Compound; Symmetry; Theory; Remark; Magnetic moment [Bohr magnetons per atom]
YAcO₂Te; Cmcm; HSE06; -; 0.00
Na₃Sm₂(BO₃)₃; C2; r²SCAN; 4f moments left out; 0.00
SrPdC₃; P6/mmm; r²SCAN; -; 0.00
Pd₅AgP; P4/mmm; r2SCAN+rVV10; -; 0.00
Rb₂ZrV₂O₈; P3̄; r²SCAN; -; 0.00
Be₂PN₃; Imm2; r²SCAN; -; 0.00
ThBeSi₃; I4mm; r²SCAN; -; 0.00
LiLaTi₂O₆; Cmmm; r²SCAN; -; 0.00
Ruddlesden–Popper Nd₂Ti₂O₅S₂; -; HSE06; 4f moments left out; 0.00
InGa3O6; Cm; r2SCAN+rVV10; -; 0.00
ZrNb₃Al₂C₂; P3m1; PBEsol; -; 0.00
Sn₄TeBr₆; Cm; r2SCAN+rVV10; -; 0.00